r2SCAN+rVV10 run on triclinic Ca2Bi2(PO4)3Cl [P1] finished: average voltage vs. Li down to 1.5 V = 2.68 V, lithium storage capacity with a lower cutoff voltage of 1.5 V = 196 mAh/g, ΔV/V (Li half-cell, discharged to 1.5 V) = 10 %, share of the capacity that could be charge-compensated by complete reduction of bismuth = 100 %
r2SCAN+rVV10 run on Sn2(PO4)Cl [Ama2] finished: average voltage vs. Li down to 1.5 V = 2.52 V, lithium storage capacity with a lower cutoff voltage of 1.5 V = 291 mAh/g, ΔV/V (Li half-cell, discharged to 1.5 V) = 29 %, share of the capacity that could be charge-compensated by complete reduction of tin = 100 %
r2SCAN+U run on Co2As2O7 [P-31m] finished: average voltage vs. Li down to 1.5 V = 2.75 V, lithium storage capacity with a lower cutoff voltage of 1.5 V = 371 mAh/g, ΔV/V (Li half-cell, discharged to 1.5 V) = 17 %, share of the capacity that could be charge-compensated by complete reduction of cobalt = 76 %
r2SCAN+U run on monoclinic molybdenum ferrite [C2/m] finished: average voltage vs. Li down to 1.5 V = 1.89 V, lithium storage capacity with a lower cutoff voltage of 1.5 V = 296 mAh/g, ΔV/V (Li half-cell, discharged to 1.5 V) = 31 %, share of the capacity that could be charge-compensated by complete reduction of iron = 67 %
r2SCAN+U run on α-quartz-type iron phosphate [P3121] finished: average voltage vs. Li down to 1.5 V = 2.70 V, lithium storage capacity with a lower cutoff voltage of 1.5 V = 533 mAh/g, ΔV/V (Li half-cell, discharged to 1.5 V) = 7 %, share of the capacity that could be charge-compensated by complete reduction of iron = 100 %
r2SCAN+U run on CoPO4 [Pnma] finished: average voltage vs. Li down to 1.5 V = 3.19 V, lithium storage capacity with a lower cutoff voltage of 1.5 V = 522 mAh/g, ΔV/V (Li half-cell, discharged to 1.5 V) = 31 %, share of the capacity that could be charge-compensated by complete reduction of cobalt = 100 %
r2SCAN+U run on NiTeO3 [Pnma] finished: average voltage vs. Li down to 1.5 V = 1.97 V, lithium storage capacity with a lower cutoff voltage of 1.5 V = 915 mAh/g, ΔV/V (Li half-cell, discharged to 1.5 V) = 158 %